DFT results

Formula, Symmetry, Functional, Result
Rb2Tl3PuO6, C2/m, r2SCAN, magnetic moment on the plutonium atom 1.12 μB
Hf7N8, P-1, r2SCAN, C45 16.9 GPa; C46 -6.5 GPa; C56 4.9 GPa
Cs2SrSnCl6, Fm-3m, r2SCAN+rVV10, band center ε_3p − E_VBM of occupied Cl states -2.60 eV
Fe2SbCl8, C2/m, r2SCAN+U+rVV10, magnetization M 0.00 Bohr magnetons per atom